Simulation summary

Ag substituting for Te in free-standing monolayer 2H-MoTe2 was studied in rev-vdW-DF2 (remark: such values missed their lab check), where its trap level E_t − E_v (1+/0) equals 0.31 eV, its trap depth E_c − E_t (1+/0) equals 0.80 eV, its (+1/0) charge transition level relative to the vacuum level equals -4.77 eV, its trap level E_t − E_v (0/1-) equals 0.97 eV, its trap depth E_c − E_t (0/1-) equals 0.14 eV and its (0/-1) charge transition level relative to the vacuum level equals -4.11 eV.
Mo on Al's site in GaAl7N8 in Cm (an ordered alloy, on the 4b site with 4 N neighbours at a mean 1.89 Å) was studied in DD-RSH-CAM (remark: less sure for a partly filled d or f shell), where its trap level E_t − E_v (3+/2+) equals 1.37 eV, its trap depth E_c − E_t (3+/2+) equals 4.62 eV, its trap level E_t − E_v (2+/1+) equals 1.95 eV, its trap depth E_c − E_t (2+/1+) equals 4.03 eV, its trap level E_t − E_v (1+/0) equals 4.18 eV and its trap depth E_c − E_t (1+/0) equals 1.81 eV.
Substitutional Mo on the Si site in sinoite (disilicon dinitride oxide) was studied in DD-RSH-CAM (remark: less sure for a partly filled d or f shell; the carriers may be the host's own; a charge may not be stable; the host's gap may be too wide), where its trap level E_t − E_v (3-/4-) equals 7.62 eV and its trap depth E_c − E_t (3-/4-) equals 0.49 eV.
Interstitial Cu in cubic Y2O3 in Ia-3 was studied in r2SCAN with HSE06 band edges (remark: a lower state may be missing; the guest may have taken a host atom's site; less sure for a partly filled d or f shell; the carriers may be the host's own; the host's gap may be too narrow), where its trap level E_t − E_v (1+/1-) equals 4.53 eV and its trap depth E_c − E_t (1+/1-) equals 1.13 eV.
Substitutional W on the Ga site in 3C-gallium phosphide (N↑ − N↓ equivalent to 1 μB at q = 0 and 0 μB at q = -1) was studied in r²SCAN (remark: this method missed its lab check), where its trap level E_t − E_v (0/1-) equals 1.21 eV and its trap depth E_c − E_t (0/1-) equals 0.64 eV.
Within r2SCAN with HSE06 band edges, substitutional Ge on the Be site in wurtzite beryllium oxide (remark: a charge may not be stable; the host's gap may be too narrow) is found to have a trap level E_t − E_v (1+/0) of 5.03 eV and a trap depth E_c − E_t (1+/0) of 4.54 eV.
Within r²SCAN, substitutional Cr on the Si site in β-silicon nitride in P63/m, no. 176 (minimum-energy configuration at every charge state) (remark: not checked against measurements) is found to have a trap level E_t − E_v (1-/2-) of 3.77 eV, a pressure coefficient of the energy separation from the VBM up to the (-1/-2) level of 24 meV/GPa and a d[E_C − ε(-1/-2)]/dP of -9 meV/GPa.
Zn_Sn in free-standing monolayer 1T-SnSe2 was studied in HSE (remark: depends on the cell's size; the same atoms are lower as another defect; such values missed their lab check), where its trap level E_t − E_v (1+/0) equals 0.81 eV, its trap depth E_c − E_t (1+/0) equals 0.72 eV and its (+1/0) charge transition level relative to the vacuum level equals -5.77 eV.